Simulation summary

PBEsol run on ideal beta-cristobalite germania finished: conduction-band effective mass = 0.33 m0
WC run on SnHfO4 (#113) finished: conduction-band effective mass = 0.37 m0